## La2ZnGe in Fm-3m, neutral La vacancy, 32 atoms per supercell
r2SCAN results
remark: doubtful: the average over energy may be far from the value at the Fermi level itself, and can even change the other way
density of states within about 0.4 eV of the Fermi level: 0.671 states/eV per atom

## Mo3S3Br in R-3, neutral Br vacancy, 28-atom cell, μ_i = μ_i(pure element)
PET-OMat-S (machine-learned potential) results
defect formation energy: 2.69 eV